At the PBEsol level, In7PAs5Sb (R3m, no. 160) shows a calculated energy gap of 0.00 eV.
At the r²SCAN level, PtIr2Cu3 (P-6m2, no. 187) (keeping the PtNi2Cu3 lattice) shows a calculated energy gap of 0.00 eV.
According to rigid-ion Morse (force field), anticotunnite dilithium oxide (+1% strain along [010], no Poisson relaxation) has a total energy per atom referenced to zero strain of 0.354 meV atom⁻¹ and a σ_uniaxial (tensile > 0) of 1.390 GPa.
At the PET-OMat-S (machine-learned potential) level, YAu2Tl (Fm-3m, no. 225) shows a c11 of 56.79 GPa, a c12 of 62.19 GPa and a c44 of 10.84 GPa.
According to r2SCAN+rVV10, CaCdO2 (P3121) has a me* of 0.38 mₑ.
According to BLYP, silver tantalate (R-3, no. 148) (remark: doubtful: it includes the strain energy of another functional's geometry) has a ΔEf of -2.17 eV/atom.
At the PBEsol level, Na2PbGeTeSe3 (Cm, no. 8) shows a me* of 0.38 mₑ.
At the r²SCAN level, LiSrP (P4/nmm) shows a lattice parameter a of 4.372 Å, a c-axis length of 6.822 Å, a theoretical density of 3.198 g/cm³ and a mean nearest-neighbour distance of 2.790 Å.